Calculated properties

- potassium manganese sulfide K2MnS2 (space group Ibam): r²SCAN+rVV10 (remark: without scattering by spins) lattice thermal conductivity along the a axis at 300 K from the Boltzmann transport equation with r2SCAN 1.82 W m-1 K-1, component of the lattice thermal conductivity tensor along b at 300 K (DFT-r2SCAN, BTE) 1.17 W m-1 K-1, r2SCAN BTE lattice thermal conductivity along c at 300 K 2.86 W m-1 K-1, isotope-pure κph at T = 300 K, averaged over directions (BTE, r2SCAN) 1.96 W m-1 K-1, LTC in the direction of easiest heat flow at 300 K from the phonon Boltzmann equation at the r2SCAN level 2.86 W m-1 K-1